DFT results

compound	space group	case	method	remark	surface energy [J/m²]
As2 Co1 La1 Ni1	I-4m2	(1 0 0) surface plane, 4.1 Å film	r2SCAN meta-GGA	doubtful: it includes the strain energy of another functional's geometry	1.01
Co1 Fe2 Se4	C2/m	(0 1 0) surface plane, 3.5 Å film	DFT (PBEsol)	doubtful	0.37